Simulation summary

With GGA-PBEsol, we obtain for MnFe2PtNi4 intermetallic in Amm2, no. 38 a N(E) within ~0.4 eV of E_F of 0.974 states/eV per atom, a spin polarization ratio near the Fermi energy of -11.87 %, a G_VRH of 97.83 GPa, a Hill Young's modulus E_H of 253.9 GPa, a Γ-point frequency of the computational cell's topmost phonon branch of 293.9 1/cm and a largest atomic spin magnetic moment of 3.067 μ_B.

With SOGGA, we obtain for a neutral Ag-on-Cu antisite (site 3 of 3) in Ag2Cu3NiSn2 intermetallic in Pm, no. 6 (32-atom cell) a N(E) within ~0.4 eV of E_F of 0.371 states/eV per atom.